Simulation summary

Calculations on a C atom (in C8H12Pt; bonded to H and 2 C, and to Ru of the surface; C-C 1.46 to 1.47 Å, C-surface Ru 2.33 Å) of reacted Pt(MeCp)Me3 (split into C8H12Pt (on Al and Ru), CH3 (on Al and Ru) and H (on Ru)) on bare RuAl(110) (coverage 1.00 per nm²) with r2SCAN ΔSCF on r2SCAN+rVV10 geometries (remark: not checked against measurements; other products may be lower) yield a core-level C 1s binding-energy shift (relative to C bonded to H, 2 C and Pt in gaseous Pt(MeCp)Me3, a mean over 2 such atoms, after adding the adsorbate-free surface's work function) of -1.83 eV, an initial-state part of the C 1s shift (relative to C bonded to H, 2 C and Pt in gaseous Pt(MeCp)Me3, a mean over 2 such atoms, after adding the adsorbate-free surface's work function) of 0.60 eV and a final-state (screening) part of the C 1s shift (relative to C bonded to H, 2 C and Pt in gaseous Pt(MeCp)Me3, a mean over 2 such atoms, after adding the adsorbate-free surface's work function) of -2.43 eV.
Calculations on SiH₄(ads) → SiH₃(ads) + H(ads) on Si-terminated TaSi₂(101̄2), CH₃-precovered at 7.9 nm⁻² (1.53 nm² cell) with optB88-vdW//rev-vdW-DF2 (remark: the same calculation in rev-vdW-DF2 missed its lab check on clean surfaces' barriers; the layer has a lower arrangement that the search missed; the surface itself rearranges; the layer rearranges into a higher form than its reference, and a lower one may exist; any barrier to entering the layer is left out) yield a transition-state energy referenced to the vapour-phase reactant of -0.46 eV.
With r2SCAN on r2SCAN+rVV10 geometries, we obtain for an F atom (in F6W; bonded to W, and to Al of the surface; one of 2 alike) of reacted WF6 (turned into F6OW (with O from the slab, on Al)) on AlN(10-10), with one OH on each top Al and one H on each top N (coverage 1.08 per nm²) (remark: the surface is metastable, as it has a lower form; other products may be lower) a Q_Bader of F (ground state) of -0.84 e, a Bader atomic charge q(F) in the core-hole final state, hole charge counted of -0.09 e, a change in adsorbate Bader electron population from the ground state to the core-hole state (overestimates electron transfer) of 0.13 and a spread of initial-state F 1s binding-energy shifts over like sites (maximum minus minimum) of 0.26 eV.
With binary-encounter-Bethe (BEB) theory on G0W0 levels//ωB97X-D3(BJ), we obtain for gaseous Bi(NMe2) (name: (dimethylamido)bismuth) (remark: not checked against measurements; a ground state's spin is unsure) an electron energy at the ionization cross section maximum of 62 eV.
Calculations on Ba- and Ta-codoped o-HfO₂ (Pca2₁), Ba at 3.12% and Ta at 6.25% of the cation sublattice (stress-free, one quasi-random Hf29Ta2BaO64 cell, uniform polarization reversal through the tetragonal structure) with r2SCAN+rVV10 yield a transition-state volume per cation of 33.62 Å3 and a calculated energy band gap (at the transition state) of 4.27 eV.
With rev-vdW-DF2, we obtain for subsurface F (interstitial) at stepped Mo(321) (the most weakly bound atom of an adsorbed layer of 10.8 F atoms/nm² (6 per cell), with the others left on the surface, most stable site 2.15 to 4.3 Å deep) a maximum host-atom displacement induced by all F atoms in the cell of 0.46 angstrom and an E_strain of the host lattice (whole cell, due to all F atoms) of 2.81 eV.
With PBE0-D3(BJ)/SMD//B3LYP-D4 with 12 explicit outer waters, we obtain for the aqueous equilibrium [V(H2O)6]³⁺ + H2PO4⁻ ⇌ [V(H2PO4)(H2O)5]²⁺ + H2O (ligand, in any protonation state: phosphate) (remark: the same calculation in ωB97M-V/SMD missed its lab check; the method's mean absolute error on like measurements is 3.3 log units) a lg K for complex formation at 25 °C of 1.2.
Calculations on a single Fe adatom at a square-microfacet (A-type) step on the Ir(111) surface with RPBE (remark: the same calculation in r2SCAN+rVV10 missed its lab check on barriers) yield an energy barrier for adatom hops across the upper terrace of 0.239 eV, a hopping activation energy along the base of the step of 0.760 eV, a hopping barrier for interlayer transport down the step, measured from the upper-edge site of 0.376 eV, an E_ES (hopping), descent saddle relative to terrace saddle of 0.122 eV, an E_ex for descent of the step (from the upper edge) of 0.812 eV and an Ehrlich–Schwoebel barrier for exchange (step-descent saddle energy minus terrace saddle energy) of 0.559 eV.